Calculated properties

compound, space group, case, method, remark, result
tantalum titanium silicide (TaTiSi2), -, "slab cut parallel to the (100) plane, roughly 7 angstroms thick, using the ordered phase's crystallographic axes", PBE, -, lattice constant a 4.560 Å; length of lattice vector b 7.540 Å; average nearest-neighbor distance 2.587 Å; z_max − z_min of the atomic positions 5.463 Å
BNbO4, I41/amd, -, HSE06@PBE, -, calculated energy gap 4.86 eV
Ba2PCl, R-3m, "(11-20) surface, 4.6 Å film", PBEsol, -, electron affinity χ 1.62 eV
orthorhombic intermetallic NbW (010), Cmmm, film 11.3 angstroms in thickness, PBEsol, -, average nearest-neighbor distance 2.732 Å; slab thickness between the outermost nuclei 9.082 Å; smallest interatomic separation 2.665 Å
HfSn3S6Se2, -, sheet, HSE06, -, calculated energy gap 1.28 eV
ScGaO3, C2/m, "(100) surface, 6.3 Å film", PBE, -, specific surface energy 0.47 J/m^2
L11 NiCu (10-10), R-3m, film 6.4 angstroms in thickness, PBEsol, -, specific surface energy 2.38 J/m^2
monoclinic Mo4S3Se4Te, Pm, "neutral S vacancy (V_S) (site 3 of 3), 24-atom supercell, referenced to the pure elements", LDA, doubtful: it includes the strain energy of another functional's geometry, defect formation energy 3.84 eV